Crystal; Space group; Method; Electronic DOS in a window of about ±0.4 eV centered on the Fermi energy [states/eV per atom]
MgNb2Ir2; #127; DFT (PBEsol); 0.632